With r2SCAN+rVV10, we obtain for a 2D sheet of InGaSe₂ (bilayer, 180° twist, Se on top of In) (remark: doubtful) an ionization energy of 6.07 eV. Calculations on a 2D sheet of WSSe (bilayer, 180° twist, Se on top of S) with HSE06@PBE (remark: doubtful) yield an ionization energy of 6.01 eV.